Simulation summary

With r2SCAN, we obtain for Y3AlB in Pm-3m a modulus of rigidity of 38 GPa and a modulus of elasticity of 94 GPa. With r2SCAN, we obtain for silver aluminum oxide in P63/mmc a modulus of rigidity of 64 GPa and a modulus of elasticity of 171 GPa. Calculations on BaCaZn2O4 in P21/c with r2SCAN yield a modulus of rigidity of 41 GPa and a modulus of elasticity of 105 GPa. With r2SCAN+U, we obtain for Cu2SiO4 in I41/amd a modulus of rigidity of 62 GPa and a modulus of elasticity of 158 GPa. Calculations on LiZnTiVN4 in Pc with r2SCAN yield a modulus of rigidity of 55 GPa and a modulus of elasticity of 145 GPa. With r2SCAN, we obtain for Pb2Si3O6(TeO3)2 in P213 a modulus of rigidity of 48 GPa and a modulus of elasticity of 116 GPa. With r2SCAN, we obtain for ZrTa4N6 in P6322 a modulus of rigidity of 194 GPa and a modulus of elasticity of 477 GPa. Calculations on La3AlTiTe7 in P63 with r2SCAN yield a modulus of rigidity of 20 GPa and a modulus of elasticity of 50 GPa. Calculations on Cr20O29S in C2 with r2SCAN+U yield a modulus of rigidity of 116 GPa and a modulus of elasticity of 297 GPa. With r2SCAN+U, we obtain for Ni3WO6 in R3 a modulus of rigidity of 79 GPa and a modulus of elasticity of 208 GPa. With r2SCAN, we obtain for BaCaCu4O8 in Cmmm a modulus of rigidity of 27 GPa and a modulus of elasticity of 72 GPa. Calculations on LuAlO3 in P63/mmc with r2SCAN yield a modulus of rigidity of 99 GPa and a modulus of elasticity of 255 GPa. Calculations on ZrMoO2F6 in Amm2 with r2SCAN+U+rVV10 yield a modulus of rigidity of 31.1 GPa and a modulus of elasticity of 76.1 GPa. Calculations on La8Mg2P3S6 in R-3m with r2SCAN+rVV10 yield a modulus of rigidity of 46 GPa and a modulus of elasticity of 116 GPa. With r2SCAN+U, we obtain for CuPt2VO7 in P-1 a modulus of rigidity of 73 GPa and a modulus of elasticity of 192 GPa. Calculations on ScTa2S6 in C2/m with r2SCAN+rVV10 yield a modulus of rigidity of 29 GPa and a modulus of elasticity of 71 GPa.